DFT results

Formula, Symmetry, System, Method, Heat of formation [eV atom⁻¹]
Ta2ON2, #166, -, DFT (r2SCAN), -1.54
Sn2Sb2O5, #10, -, r2SCAN+rVV10, -1.52
Sc-Mg-Ni compound ScMgNi5, #164, -, DFT (r2SCAN), -0.31
Ni-Ir compound Ni6Ir, #176, -, DFT (r2SCAN), 0.03
lead oxide (Pb5O4), #12, -, r2SCAN+rVV10, -0.97
GeIr2O6, #13, -, DFT (r2SCAN), -1.23
LiAgMgSiS4, #7, -, r2SCANh, -1.10
ZnMnCrTe3, P3m1, -, r2SCAN+rVV10, -0.47
Zr2FePt, Pmma, -, DFT (r2SCAN), -0.56
TiIr2O6, Cmmm, -, DFT (r2SCAN), -1.71
copper mercury oxide (Cu2HgO4), #88, spin polarization neglected, r2SCAN+rVV10, -0.62
niobium bismuth antimonide (NbBi2Sb), #1, -, r2SCAN+rVV10, -0.09
Cu3NiO6, C2, -, r2SCAN+U, -0.63
Ta-Co-Ni compound Ta2Co3Ni, #166, -, DFT (r2SCAN), -0.14
NiBe, P213, -, DFT (r2SCAN), -0.29
zirconium aluminum antimonide (Zr2AlSb2), #116, -, r2SCAN+rVV10, -0.14